Calculated properties

Task: estimate the r2SCAN+U result for V₂GaO₆ (P4₂nm).
Answer: Ga 4s electron count per atom (filled states) 0.5, band center ε_4s − E_VBM of occupied Ga states -6.79 eV, Ga 4p electron count per atom (filled states) 0.7, band center ε_4p − E_VBM of occupied Ga states -4.99 eV, V 3d electron count per atom (filled states) 2.8 and band center ε_3d − E_VBM of occupied V states -3.84 eV